- reaction WO2Cl2(g) + 3/11 chd(g) → W(s) + 3/11 CO2(g) + 15/11 CO(g) + 2 HCl(g) + 1/11 H2O(g), chd: 1,3-cyclohexadiene: rev-vdW-DF2 (remark: this method missed its lab check, putting depositions too far uphill) reaction energy (electronic) 3.29 eV, free energy of reaction, ΔGr, at 200 °C and a partial pressure of 1 bar for each gas 1.42 eV, free energy of reaction, ΔGr, at 300 °C and a partial pressure of 1 bar for each gas 1.08 eV, free energy of reaction, ΔGr, at 400 °C and a partial pressure of 1 bar for each gas 0.74 eV
- cleavage of the Hf–O bond by HF in water for the HfF₃-OHf(OH)₃ cluster model of HfO₂, 3 additional explicit waters, etchant concentration 1 mol/L, via initial coordination of the entering group to the metal: B3LYP-D4/C-PCM (remark: this method missed its lab check; the metal has fewer neighbors than in many solids, so may react far more easily than its film; the metal may hold too few waters; ωB97M-V's barriers on metals are below measured ones; forms with a further bridge, which can be much lower, were left out) free-energy increase ΔG at 25 °C between the two states identified by ωB97M-V as setting the barrier 58.7 kJ/mol
- a-InGaZnO (In:Ga:Zn = 10:1:1), O atom (bonded to 3 In; 3.73 Å from the defect) at an O vacancy (charge +2; the missing O was bonded to 3 In and 1 Ga; nearest metals Ga at 2.0 Å, In at 2.3 Å, In at 2.4 Å, In at 2.9 Å and In at 3.5 Å): HSE06 on r2SCAN geometries (remark: such values missed their lab check; a learned potential made the glass; includes a lasting rearrangement of the glass) C_Q (e²qQ/h) of ¹⁷O 5.54 MHz
- Ni₂Al₃ (space group P-3m1), vacancy-mediated migration of Mn, replacing nickel, with a nickel-site vacancy as its partner: PBEsol on r2SCAN geometries (remark: the same calculation in r2SCAN missed its lab check; the whole cell distorts, so it may depend on the cell's size) diffusion activation energy at constant vacancy concentration 2.31 eV
- Ti₂N (space group P4₂/mnm), substitutional Ir impurity at the Ti site (IrTi), chemical potentials bounded by the elemental phases or spontaneous vacancy formation, competing compounds not considered: RPBE on r2SCAN geometries (remark: not checked against measurements) heat of solution of bulk iridium at the Ti-rich limit 2.21 eV, heat of solution of bulk iridium at the N-rich limit 0.44 eV
- Rh(111) (clean), band of the C-C stretch of CH3 bonded to C (one mode per cell) at the reacting site before the step Et* + H* → C2H6 (earlier: C2H6 dissociates at a bond to H), A_cell = 1.0 nm²: DFT (PBEsol) (remark: such values missed their lab check in r2SCAN+rVV10) wave number (harmonic) 1003 1/cm
- second transition state in the aqueous oxidation of the Si-Ge bond of Si(OH)3-GeH3 (a cluster model of SiGe) by peracetic acid with HF, 3 further explicit waters, etchant at 1 mol/L, its parts already together, multistep oxidation; at this point: Ge-O forms, Si-Ge breaks and O-O breaks: B3LYP-D4/C-PCM length of the Si–Ge bond to the leaving group 2.485 Å, imaginary frequency (absolute value) 434 1/cm
- a-Ga-Zn-O (cation ratio Ga:Zn = 1:5), O atom (neighbours Zn at 1.93 Å (which has 3 O), Zn at 1.97 Å (4 O), Zn at 2.01 Å (4 O), Zn at 2.02 Å (4 O); 2.79 Å from the defect) at an O vacancy (charge 0; the missing O was bonded to 5 Zn; nearest metals Zn at 1.9 Å, Zn at 2.0 Å, Zn at 2.1 Å, Zn at 2.4 Å and Zn at 2.6 Å): LAK ΔSCF on r2SCAN geometries (remark: not checked against measurements; a learned potential made the glass) O 1s BE shift vs. mean O BE of the defect-free film -0.03 eV
- bare Ta(110), ordered monolayer of C6H6O (R-OH → RO* + ½ H2, R = phenyl), 3.72 molecules per nm², 2 per cell: BEEF-vdW on rev-vdW-DF2 geometries (remark: not checked against measurements) bare-substrate work function 5.02 eV
- C on Si's site near the interface of nitrided SiO2 on the polar faces of 4H-SiC, Si-face 4H-SiC(0001)/nitrided SiO₂ interface 1, 0.7 Å on the 4H-SiC side: DFT (r2SCAN) (remark: one site in one model; a metastable level in HSE06; the same calculation in HSE06 missed its lab check) thermodynamic transition level ε(0/-1) relative to the 4H-SiC valence band maximum 2.46 eV
- germanium interfacial diffusion at the coincidence-lattice interface of Rh(111) against Al-terminated Al₂O₃(0001) in its α phase, periodic interface cell with 3:1 surface cells, 30° between the lattices, Al₂O₃ strain -2.2% × -2.2%: DFT (r2SCAN) (remark: this method missed its lab check; an idealized interface; the cell's two interfaces act on each other across the thin layer) relative energy of substitutional Ge, referenced to the most stable Ge state there 0.00 eV, relative stability of the Ge_Rh–V_Rh pair (energy above the most stable Ge state there) 0.88 eV
- S on O's site near the interface of amorphous HfO2 on monolayer MoS2, 1.4 Å into the amorphous HfO2 from interface 2, at a site bonded to 3 Hf: HSE06+D3(BJ) (remark: one site in one model; a metastable level; includes a wider rearrangement of the stack; this method missed its lab check; includes rebonding) vertical trap level above EV of monolayer MoS₂ for charge +1 to 0 2.17 eV, reorganization energy in the final charge state, q = +1 → 0 1.39 eV, offset ΔQ of the potential energy minima in the configuration coordinate diagram, +1/0 14.9 amu^½ Å
- rhombohedral Bi₂Se₃ (space group R-3m), substitutional Cr impurity at the Bi site (CrBi): DD-RSH-CAM Cr–Se nearest-neighbour bond length for charge 0 2.60 Å, Δr(Cr) from the lattice site, q = 0 0.31 Å, Cr–Se nearest-neighbour bond length for charge -1 2.65 Å, Δr(Cr) from the lattice site, q = -1 0.22 Å
- a-In-Zn-O (cation ratio In:Zn = 1:2), Zn atom (bonded to 5 O; 3.56 Å from the defect) at interstitial H (charge -1; as H on metal; nearest metals Zn at 1.6 Å, Zn at 1.9 Å, In at 2.2 Å, Zn at 3.0 Å and In at 3.4 Å): DFT (r2SCAN) (remark: such values missed their lab check; a learned potential made the glass; usually not the lowest form at this charge) ⁶⁷Zn quadrupolar coupling constant C_Q -10.5 MHz, asymmetry ηQ of the quadrupole coupling tensor 0.59
- monoclinic HfO₂, substitutional W impurity at the Hf site adjacent to a substitutional Ba impurity at the Hf site (WHf–BaHf), ground-state structure at each charge state q: hybrid DFT (HSE06) (remark: not checked against measurements) relaxation volume of the defect with charge -1, electron chemical potential at the VBM 19.8 Å^3, relaxation volume in charge state -1 with the Fermi level at the conduction band minimum 19.7 Å^3
- Ruddlesden-Popper Ba4Ti3O10, (001) film at 0% biaxial strain, space group Fmm2: HSE06 on r2SCAN+rVV10 geometries (remark: not checked against measurements) theoretical E_gap 3.75 eV